Calculated properties

otherwise bare GaAs(110), reaction H* → H(g) (desorption of a radical) at a surface Ga atom, a neighbouring As bears nothing, 1.35 nm² cell / rev-vdW-DF2//r²SCAN+rVV10 (remark: not checked against measurements) / desorption energy 1.67 eV
otherwise H-covered 4H-SiC(000-1) with bilayer steps, reaction SiH3* → SiH3(g) (desorption of a radical) at a surface Si atom at a step's edge, a neighbouring Si bears H, 2.62 nm² cell / RPBE//r²SCAN+rVV10 (remark: not checked against measurements) / desorption energy 2.50 eV